First-principles data

According to r2SCAN+rVV10, MoNSeO7 (P21) has a density ρ of 3.18 g/cc, an E_hull (compound itself excluded from the hull) of 115 meV atom⁻¹ and an energy of cohesion of 4.36 eV atom⁻¹. According to r2SCAN+rVV10, Cu3Sn2O5 (P21/c, #14) has a density ρ of 7.38 g/cc, an E_hull (compound itself excluded from the hull) of 102 meV atom⁻¹, an energy of cohesion of 4.59 eV atom⁻¹ and a density of states at the Fermi level of 0.19 per eV per atom. According to DFT-HSE06, MgNiBO4 (Pnma, #62) (remark: the magnetic order is undecided) has a net spin moment of 0.14 μ_B/atom. At the DFT-r2SCAN level, LiZr2PS2 (P63/mmc) shows an enthalpy of formation of -1.67 eV atom⁻¹. At the r2SCAN+rVV10 level, Cs3RbCr3GeBr6Cl6 (R-3m) shows a shear modulus of elasticity of 19 GPa and a modulus of elasticity in tension of 48 GPa. At the DFT-r2SCAN level, the AlB2-type zirconium boride(11-22) surface (P6/mmm, #191) shows a surface formation energy of 3.07 J m-2. According to DFT-r2SCAN, the (0001) surface of TiSi7C8 (P3m1) (remark: may be polar) has a surface formation energy of 3.62 J m-2. At the DFT-PBEsol level, Lu2Ta5V3Fe20 (I-4m2, #119) shows a net spin moment of 0.73 μ_B/atom.